Computed values

At the HSE12s level, orthorhombic Mg4Pd3Cu (Fmmm) shows a DOS within ~0.4 eV of E_F of 0.289 states/eV per atom. According to r2SCAN, Y4Si5Ge (C2/m) (-1% uniaxial strain along [001]) has a volume of 20 Å3/atom. According to LC-ωPBE, monoclinic PbTiAs2O8 (C2/m) has a theoretical direct band gap of 9.482 eV. According to PBEsol, hexagonal Zr4GaSiC2 (P-6m2) (-1.2% biaxial strain in the (10-10) plane) has a volume of 16 Å3/atom. At the PET-OMAD-S (machine-learned potential) level, tetragonal SnHgSe2 (P4/mmm) shows a formation enthalpy of -0.3 eV per atom. According to LDA, U2TlSe6 (Immm) (+3.6% biaxial strain in the (001) plane) (remark: doubtful: the k-mesh, or the interpolation on it, may be too coarse) has a net magnetic moment μ of 0.4 μ_B/atom. At the evGW0@r2SCAN level, tetragonal ordered MgTiIrIn0.5Al0.5 (P-4m2) (+1% biaxial strain in the (001) plane) shows a theoretical energy band gap of 1.3 eV. According to r2SCAN, In2ZnN (Cmcm) (-3% uniaxial strain along [100]) has a volume of 17 Å3/atom. According to rev-vdW-DF2, rhombohedral Ge6HfSe8 (R-3) has an effective mass of electrons of 0.41 m_0. At the PBEsol level, monoclinic In2ScB2N5 (Cm) (on the lattice of In2AlB2N5) shows an effective mass of electrons of 0.39 m_0. According to GW (G0W0@r2SCAN), C6H4S4 (P-1) (at 1 GPa) has a theoretical direct band gap of 3.412 eV. According to r2SCAN, trigonal ordered Mg0.5Zn0.5Se0.75Te0.25 (P3m1) has a shear modulus (VRH average) of 20.32 GPa, a Hill-averaged Young's modulus of 53.85 GPa, an elastic stiffness constant C11 of 78.62 GPa, an elastic stiffness constant C12 of 38.20 GPa and an elastic stiffness constant C13 of 32.23 GPa. According to PBEsol, tetragonal ZrRu2N (P4/nmm) (on the lattice of ZrNb2N) has an average nearest-neighbor distance ⟨d_NN⟩ of 2.367 angstrom and a Ru-site bond distance averaged over the first neighbor shell of 2.648 angstrom. At the PBEsol+DMFT level, cubic CuAl2O4 (Fd-3m) (at 3 GPa) shows a highest long-lived on-site d-electron moment in the paramagnetic (PM) phase of 0.944 μB and a largest instantaneous d-shell magnetic moment of 0.974 μB. At the SevenNet-0 (machine-learned potential) level, rhombohedral Pt5Au3 (R-3m) shows an incompressibility of 199 GPa. At the PBEsol level, tetragonal CrPt4NiP (P4/mmm) shows a formation enthalpy of -0.3 eV per atom. According to r2SCAN, Fe3CuPtNi7 (Pmmm) has a net magnetic moment μ of 1.3 μ_B/atom. According to WC, hexagonal Nb4Li3 (P6/mmm) has a theoretical energy band gap of 0.0 eV. According to PBEsol, tetragonal FeGaO4 (I41md) (+1.6% biaxial strain in the (001) plane, other dimensions held) has a DOS within ~0.4 eV of E_F of 0.344 states/eV per atom, a largest atomic spin magnetic moment of 2.032 μB, a strain-induced change in total energy of 6.380 meV per atom and an average in-plane normal stress (+ tensile, − compressive) of 6.421 GPa. According to HSE06, orthorhombic Y2Sc2BiSe3 (Cmmm) (on the lattice of Y2Sc2BiTe3) has a theoretical energy band gap of 0.0 eV. According to PBEsol+DMFT, orthorhombic PtAu2Fe4 (Cmmm) has a highest long-lived on-site d-electron moment in the paramagnetic (PM) phase of 2.301 μB and a largest instantaneous d-shell magnetic moment of 2.620 μB. At the r2SCAN level, orthorhombic Ni4Pt3 (Imm2) (remark: doubtful: it includes the strain energy of another functional's geometry) shows a formation enthalpy of -0.1 eV per atom. According to HSE06, monoclinic BeHgZn3Se5 (C2) (C2 order with 50% unlike pairs) has a formation enthalpy of -0.7 eV per atom. At the MACE-MPA-0 (machine-learned potential) level, monoclinic CrHfCN (P21/c) shows a volume of 10 Å3/atom.